{"compound": "CeSbTe", "system": "(001) film, about 9 Å thick, with S for the outermost Te", "method": "PBEsol+SOC", "net magnetization [μB per atom]": 0.21}
{"compound": "monoclinic AgCuO2", "space_group": "P2_1/c", "method": "HSE06", "calculated Eg^dir [eV]": 1.381}
{"compound": "L12 TaRh3", "space_group": "Pm-3m", "system": "W substituting for Rh, 1 in 24", "method": "r2SCAN", "DOS within ~0.4 eV of EF [states/eV per atom]": 0.565}
{"compound": "trigonal Co2NiPt3", "space_group": "P-3", "system": "neutral Co-on-Ni antisite, periodic cell with 36 atoms", "method": "PBEsol", "DOS within ~0.4 eV of EF [states/eV per atom]": 1.152, "spin polarization near the Fermi level [%]": -48.83, "net μ_spin per cell [Bohr magnetons]": 32.41, "max. atomic spin moment ms [Bohr magnetons]": 1.914}
{"compound": "tetragonal ordered Mg0.5Hg0.5PbSe2", "space_group": "I-42m", "method": "LDA", "formation energy from the elements [eV atom⁻¹]": -0.46}
{"compound": "monoclinic Co5Pt2", "space_group": "C2/m", "method": "MACE-MPA-0 (machine-learned potential)", "lowest optical-branch frequency at the BZ center (negative for an imaginary mode) [cm^-1]": 96.52}
{"compound": "YAg5", "space_group": "F-43m", "system": "Pt substituting for Ag (6-fold site), 1 in 20", "method": "MS1", "DOS within ~0.4 eV of EF [states/eV per atom]": 0.468}
{"compound": "triclinic CaO5Si2", "system": "Ga incorporated on the Si sublattice (site 5 of 5), 1 of 8 replaced", "method": "r2SCAN", "net μ_spin per cell [Bohr magnetons]": 1, "max. atomic spin moment ms [Bohr magnetons]": 0.508}
{"compound": "Sn2Ge3Se2Te3", "space_group": "R3m", "method": "MACE-MPA-0 (machine-learned potential)", "formation energy from the elements [eV atom⁻¹]": -0.22}
{"compound": "cubic CdF6Zr", "space_group": "Fm-3m", "system": "(001) facet, film 8.4 angstroms in thickness", "method": "r2SCAN", "CBM depth below vacuum [eV]": 3.93}
{"compound": "orthorhombic Ga3PtSr", "space_group": "Cmcm", "method": "PBEsol", "lowest optical-branch frequency at the BZ center (negative for an imaginary mode) [cm^-1]": 61.15}
{"compound": "tetragonal InPd2Zn", "space_group": "P4/mmm", "method": "r2SCAN", "DOS within ~0.4 eV of EF [states/eV per atom]": 0.364}
{"compound": "trigonal In3Pt2", "space_group": "P-3m1", "system": "Mo incorporated on the In sublattice (6-fold site), 1 of 18 replaced", "method": "HISS", "DOS within ~0.4 eV of EF [states/eV per atom]": 0.238, "spin polarization near the Fermi level [%]": 9.88, "net μ_spin per cell [Bohr magnetons]": 3.682, "max. atomic spin moment ms [Bohr magnetons]": 2.914}
{"compound": "monoclinic Ag2Al6Ga", "space_group": "C2/m", "system": "(100) facet, film 4.2 angstroms in thickness", "method": "WC", "remark": "doubtful: it includes the strain energy of another functional's geometry", "surface energy γ [J/m²]": 1.09}
{"compound": "Ac3O4I", "space_group": "P4/mmm", "system": "neutral Xe interstitial, 32-atom cell, from the pure elements", "method": "r2SCAN", "ΔEf [eV]": 4.14}
{"compound": "trigonal RhTe2Y6", "space_group": "P31m", "system": "Cl incorporated on the Te sublattice, 1 of 6 replaced", "method": "r2SCAN", "remark": "doubtful: the cells may differ in a second way, such as a distortion that only some of them made, so their differences needn't come from the stated change", "lattice parameter a [Å]": 8.511, "average distance from the impurity site to the 9 nearest atoms [Å]": 3.336, "ΔV_atom/V_atom [%]": 0.530}
{"compound": "monoclinic AlIn2PdPtRhZr3", "space_group": "Pm", "method": "HSE06", "calculated electronic band gap [eV]": 0.00}
{"compound": "orthorhombic Mo3Nb2Si10", "space_group": "Fmmm", "system": "neutral Si-on-Mo antisite (site 1 of 2), 45-atom host supercell, chemical potentials taken from the elemental phases", "method": "r2SCAN", "ΔEf [eV]": 4.31}
{"compound": "tetragonal Sr3YZn4", "space_group": "P4/mmm", "system": "(110) facet, film 10.6 angstroms in thickness", "method": "HSE06", "DOS within ~0.2 eV of EF [states/eV per atom]": 0.692}
{"compound": "monoclinic Al2Ba2CaP4", "space_group": "C2/m", "method": "PBEsol", "G_VRH [GPa]": 31.14, "Hill-averaged Young's modulus [GPa]": 77.57, "Poisson's ratio from the Hill-averaged bulk and shear moduli": 0.245}
{"compound": "cubic As3Sc4Se", "space_group": "Pm-3m", "method": "r2SCAN", "formation energy from the elements [eV atom⁻¹]": -1.72}
{"compound": "trigonal F6K2Ru", "space_group": "P-3m1", "system": "neutral K vacancy, periodic cell with 27 atoms", "method": "r2SCAN", "spin polarization near the Fermi level [%]": -99.99, "net μ_spin per cell [Bohr magnetons]": 7, "max. atomic spin moment ms [Bohr magnetons]": 1.489}
{"compound": "tetragonal AgGaZn", "space_group": "I4mm", "system": "(100) facet, film 12.1 angstroms in thickness", "method": "HSE06", "electron work function [eV]": 3.99}
{"compound": "cubic MgNi2", "space_group": "Fd-3m", "system": "Ag incorporated on the Ni sublattice, 1 of 16 replaced", "method": "TM", "DOS within ~0.4 eV of EF [states/eV per atom]": 0.903}
{"compound": "Fe2ZnAl", "space_group": "I-4m2", "method": "PBEsol", "formation energy from the elements [eV atom⁻¹]": -0.10}
{"compound": "tetragonal Hf2NbSb", "space_group": "P4/mmm", "system": "Ti incorporated on the Nb sublattice, 1 of 8 replaced", "method": "OFR2", "DOS within ~0.4 eV of EF [states/eV per atom]": 0.699}
{"compound": "cubic CuMgRhSn", "space_group": "F-43m", "method": "PBEsol", "formation energy from the elements [eV atom⁻¹]": -0.33}
{"compound": "δ-AuSn", "space_group": "P6_3/mmc", "system": "Zn incorporated on the Au sublattice, 1 of 16 replaced", "method": "r2SCAN+D3(BJ)-ATM", "DOS within ~0.4 eV of EF [states/eV per atom]": 0.316}
{"compound": "monoclinic NbS3Se5W3", "space_group": "Pm", "system": "As incorporated on the S sublattice (site 2 of 3), 1 of 6 replaced", "method": "r2SCAN+rVV10", "lattice parameter a [Å]": 5.729, "lattice parameter b [Å]": 3.308, "average distance from the impurity site to the 3 nearest atoms [Å]": 2.545, "ΔV_atom/V_atom [%]": 0.183}
{"compound": "rock-salt AsIn", "system": "(110) facet, film 12.0 angstroms in thickness", "method": "PBEsol+D3(BJ)", "DOS within ~0.2 eV of EF [states/eV per atom]": 0.556}
{"compound": "GaAlNP", "space_group": "Cm", "system": "Sb substituting for P (site 2 of 3), 1 in 9", "method": "LDA", "remark": "doubtful: it includes the strain energy of another functional's geometry", "substitution energy E_sub [eV]": 2.49}
{"compound": "monoclinic Ag8Al4Y", "space_group": "C2/m", "system": "Cu incorporated on the Ag sublattice (12-fold site), 1 of 16 replaced", "method": "HSE06", "DOS within ~0.4 eV of EF [states/eV per atom]": 0.287}